Pt adatom at a close-packed Cu(100) step | transition-state theory on r2SCAN+rVV10 (remark: this method missed its lab check on barriers) | step-edge diffusion hop rate per path along the lower side of the step at 25 °C: 5700 s⁻¹ | step-edge diffusion hop rate per path along the lower side of the step at 100 °C: 320000 s⁻¹ | step-edge diffusion hop rate per path along the lower side of the step at 250 °C: 3e+07 s⁻¹ | step-edge diffusion hop rate per path along the lower side of the step at 400 °C: 3.8e+08 s⁻¹
lone Ru adatom at a square-microfaceted A step on Ir(111) | transition-state theory on r2SCAN+rVV10 (remark: this method missed its lab check on barriers; functionals disagree on its spin) | step-edge diffusion hop rate per path along the lower side of the step at 25 °C: 8.3e-05 s⁻¹ | step-edge diffusion hop rate per path along the lower side of the step at 100 °C: 0.21 s⁻¹ | step-edge diffusion hop rate per path along the lower side of the step at 250 °C: 1500 s⁻¹ | step-edge diffusion hop rate per path along the lower side of the step at 400 °C: 220000 s⁻¹
lone rhodium adatom at an A step on Rh(111) whose edge has antimony in every second site | transition-state theory on PBEsol (remark: the same calculation in r2SCAN+rVV10 missed its lab check on barriers; the adatom is metastable, as it's lower once it enters or rearranges the surface; the added element's arrangement is assumed) | step-edge diffusion hop rate per path along the lower side of the step at 25 °C: 19 s⁻¹ | step-edge diffusion hop rate per path along the lower side of the step at 100 °C: 3600 s⁻¹ | step-edge diffusion hop rate per path along the lower side of the step at 250 °C: 1.4e+06 s⁻¹ | step-edge diffusion hop rate per path along the lower side of the step at 400 °C: 3.9e+07 s⁻¹
single Ru adatom at an A-type step on Ru(0001) | transition-state theory on RPBE with PBEsol's prefactor (remark: the same calculation in r2SCAN+rVV10 missed its lab check on barriers) | step-edge diffusion hop rate per path along the lower side of the step at 25 °C: 5.6e-06 s⁻¹ | step-edge diffusion hop rate per path along the lower side of the step at 100 °C: 0.024 s⁻¹ | step-edge diffusion hop rate per path along the lower side of the step at 250 °C: 320 s⁻¹ | step-edge diffusion hop rate per path along the lower side of the step at 400 °C: 63000 s⁻¹